Calculated properties

Formula	Symmetry	Case	Method	Remark	Result
clean (111) surface of iridium	-	band of the rock of CH3 bonded to C (mixed with the twist of CH2 bonded to C and Ir; the highest in wavenumber of 3 such; 2 modes per cell) at the reacting site after the step ZnEt* → Zn* + Et* (earlier: ZnEt2 dissociates at its bond to Et), cell area 1.0 nm²	r²SCAN+rVV10	such values missed their lab check in r2SCAN+rVV10; noisy force constants; the product may have lower forms	intensity-weighted ⟨ν̃_harm⟩ 1223 cm-1; ω_harm (D in place of H) 962 cm-1
Pca2₁ HfO₂:C (3.12% anion-site substitution, 3.12% of O sites vacant for charge compensation)	-	fully relaxed (zero stress), Hf₃₂C₂O₆₀ supercell, single ferroelectric domain, Voigt axes 1 ∥ long lattice vector and 3 ∥ P counted from fluorite	r²SCAN+rVV10	not checked against measurements	C44 90 GPa; C55 91 GPa; C66 128 GPa
WSi₂	I4/mmm	Sc impurity, chemical potentials bounded by the elemental phases or spontaneous vacancy formation, competing compounds not considered	r²SCAN	this method missed its lab check; may not be converged with the cell's size; this route is in doubt	W-rich equilibrium activation enthalpy of diffusion via V_W, with its most stable site as the zero of energy 10.32 eV; Q (V_W mechanism, equilibrium, Si-rich, from the most stable site) 9.05 eV
sapphire (Al₂O₃)	-	C–C complex (C_O–C_O), charge +1, spin 1/2, about C1 symmetry, nucleus: Al with 5 O at 1.86 to 1.97 Å and 1 C at 2.04 Å, 2.78 Å from the atom with the most spin	DD-PBE0 on HSE06 geometries	the sign means little, as η is near 1	²⁷Al CQ 3.62 MHz
CuAu-type In₀.₅Ga₀.₅As	-	Si–H complex (Si_In–Hᵢ), In and Ga in alternate (001) planes (the real alloy is mostly random), charge 0, Cs symmetry, atom: the defect's Si, with 1 H and 4 As as neighbours	r²SCAN	-	single-atom spring constant k_max along the stiffest direction with all other atoms clamped 14.1 eV/Å²; self-force constant along the middle principal axis with the rest of the lattice frozen 13.1 eV/Å²; on-site IFC (softest axis, other atoms fixed) 12.6 eV/Å²
VSi₂	P6₂22	freestanding 0.74-nm-thick (10-11)-oriented thin film, atomic layers: 16, termination: Si on both faces, as-cut spacing to next Si layer: 0.60 Å	r²SCAN	magnetic here, unlike the bulk, perhaps spuriously	relaxed interlayer spacing d_1,2 (layers numbered from the top) 0.041 Å; relaxed interlayer spacing d_2,3 (layers numbered from the top) 0.605 Å; relaxed interlayer spacing d_3,4 (layers numbered from the top) 0.468 Å
magnesium substituting for copper at the coincidence interface of Al-terminated θ-phase CuAl₂(001) with TiN(001)	-	1 solute per 0.72 nm², 1:4 surface unit cell match, twist angle 0°, TiN strain 0.3% and 0.3%	r²SCAN	this method missed its lab check; an idealized interface, with no sites tried inside the TiN	Rice-Wang embrittlement energy per solute atom, signed negative for embrittlers and positive for cohesion enhancers, solute ending up on the CuAl₂ fracture surface -0.43 eV; ΔW_sep (solute on the CuAl₂ fracture surface) -0.10 J/m^2
aqueous oxidation of the Si-Si bond of SiH2-SiH2 in the ring SiH2(SiH2)5 (a cluster model of amorphous silicon) by H2O2	-	explicit solvation by 3 extra waters, 1 molar etchant, oxidation in more than one elementary step	r²SCAN-D4/SMD//B3LYP-D4	this method missed its lab check; the change with temperature is unreliable	log₁₀(k_TST/s⁻¹) per bond (80 °C, [etchant] = 1 M) -1.9
bare monoclinic HfO2(001)	-	O atom (bonded to C, and to 2 Hf of the surface) of intact adsorbed Mo(CO)6, coverage 0.95 per nm²	PBEsol ΔSCF on r²SCAN+rVV10 geometries	its lab check passed, but had no case like this; the surface is metastable, as it has a lower form; a bond of the surface opens	O 1s binding energy (referenced to the vacuum level of the adsorbate-free surface, calibrated to one measured line) 537.39 eV; O 1s chemical shift referenced to the substrate's own O 1s line 1.21 eV
reactant adduct in the vapor-phase ligand-exchange step TaH₂F₃ + AlH₃ → TaH₃F₂ + AlH₂F	-	multiplicity = 1	ωB97M-V//ωB97X-D3(BJ)	not checked against measurements	298 K enthalpy referenced to the isolated reactants -132.3 kJ/mol
bare Al(111)	-	Si atom (bonded to 3 H and N) of intact adsorbed SiH3(NMe2), coverage 0.91 per nm²	RPBE ΔSCF on r²SCAN+rVV10 geometries	its lab check passed, but had no case like this	Si 2p3/2 BE (vs. EF, one-point calibration to experiment) 101.73 eV
amorphous In-Ga oxide (In:Ga = 2:1)	-	O atom (neighbours Ga at 1.88 Å (which has 4 O), Ga at 1.91 Å (4 O), In at 2.30 Å (6 O), In at 2.34 Å (6 O); 3.99 Å from the defect) at an O vacancy holding one H (charge +1; as H on metal; the missing O was bonded to 3 In and 1 Ga; nearest metals In at 2.2 Å, In at 2.2 Å, In at 2.2 Å, Ga at 2.3 Å and Ga at 4.0 Å)	r²SCAN	such values missed their lab check; a learned potential made the glass	¹⁷O quadrupolar coupling constant C_Q -3.99 MHz; quadrupolar asymmetry 0.22
4H-SiC	-	substitutional Ge on the Si site next to substitutional vanadium on the Si site, 4H polytype, charge +1, on the Si site with 4 C at 1.89 to 1.90 Å and the Si site with 4 C at 1.88 to 1.89 Å, atom: V with 4 C at 1.92 Å, part of the defect	r²SCAN	-	net Bader charge on V in the ground state 1.66 e
SiH₃CH₃ on Co/Si-terminated CoSi(100) in the presence of preadsorbed PF₃ (4.3 × 10¹⁴ cm⁻²)	-	surface cell area 1.17 nm²	optB88-vdW//rev-vdW-DF2	the same calculation in rev-vdW-DF2 missed its lab check on clean surfaces; it may split as it lands	coverage-induced change in adsorption energy from the clean surface (positive if weaker) -0.04 eV
Ni on the Sc sublattice at the Σ3 (112)[1-10] symmetric tilt GB of Cu3Au-structured Al₃Sc	-	1 solute atom per 1.64 nm²	r²SCAN	not checked against measurements	E_seg at the most stable segregation site, relative to a substitutional site in bulk Al₃Sc (negative if bound) -1.12 eV
third TS in the oxidation of the Al-P linkage of AlCl₂(H₂O)-PH₂ (cluster model of AlP) by H₂O₂ in water	-	3 further explicit waters, etchant at 1 mol/L, multistep oxidation; at this point: 2 H transfers	ωB97M-V/SMD//B3LYP-D4	-	Al–P(leaving group) Wiberg bond index 0.42; q_IAO(central Al) 1.08 e; charge of the departing P atom in the intrinsic atomic orbital basis 0.22 e